Simulation summary

Within r2SCAN + T-matrix and Boltzmann transport, K on Si's site in 3C-SiC [F-43m] (charge +1, 2 unpaired electrons, no free-carrier scattering, 1e20 defects/cm³) (remark: this method missed its lab check on dopants that give free carriers; the defect's scattering is probably a little low; leaves out scattering by the defect's spin or reorientation; may not be converged in the phonon mesh) is found to have a lattice thermal conductivity κ_L at 200 K of 281 W m-1 K-1, a lattice thermal conductivity κ_L at 400 K of 166 W m-1 K-1 and a lattice thermal conductivity κ_L at 600 K of 120 W m-1 K-1.